| formula | symmetry | functional | calculated bandgap energy [eV] |
|---|---|---|---|
| InGa$_3$Sb$_2$As$_2$ | P3m1, #156 | HSE06 | 0.0 |